Calculated properties

We ran DFT (PBEsol) on palladium monogermanide (Pm-3m) and found that its magnetic moment is 0.00 Bohr magnetons per atom. When mercurous chloride (R3m) is calculated with HSE06+D3, the E_f is -0.58 eV/atom. In experiments on HgCl (I4/mmm), the formation enthalpy is -0.687 eV/atom (298 K). We ran r2SCAN meta-GGA on La4O4SeTe (P4/mmm) and found that its magnetic moment is 0.00 Bohr magnetons per atom. We ran r2SCAN+D4 on LuHgSeBr (Cmcm) and found that its electron DOS mass is 1.61 m₀, its minimum energy separation to the next conduction band for states near the CBM is 0.00 eV, its electron effective mass in the lightest direction is 0.46 m₀, its electron effective mass in the heaviest direction is 33.24 m₀, its vertical energy gap from the conduction band edge to the next band up is 0.17 eV and its valence-band DOS effective mass is 1.48 m₀. We ran r2SCAN+D4, from the Fermi surface on Bi3Rh (Pnma) and found that its average Drude plasma frequency is 3.36 eV. When ClF2Li (R-3m) is calculated with DD-r2SCANH, the excess of the smallest direct bandgap over the fundamental bandgap at the DD-r2SCANH level is 0.06 eV. When Li2CuAlP2 (I-42d) is calculated with r2SCAN meta-GGA, the E_f is -0.65 eV/atom. When As2PtSi4 (Cm) is calculated with r2SCAN+rVV10, the cell volume per atom is 18.4 A^3/atom. We ran r2SCAN meta-GGA on KO6Te2Y (P2_1/c) and found that its E_f is -2.02 eV/atom. We ran r2SCAN+rVV10 on NaLi3N (P3m1) and found that its cell volume per atom is 16.0 A^3/atom. We ran r2SCAN+rVV10 on AsRhTi (Pnma) and found that its density is 8.43 g/cm3, its E_hull (compound itself excluded from the hull) is 30 meV atom⁻¹, its E_coh is 5.58 eV/atom and its Fermi-level density of states is 0.14 per eV per atom. When CaGePtZn2 (I4mm) is calculated with r2SCAN meta-GGA, the hyperbolic bandwidth is 0.00 eV, the C*_ab is 5, the color coordinate L* is 79, the colour coordinate a* is 1, the CIELAB b* is -5 and the minimum plasma frequency over polarization directions is 4.96 eV.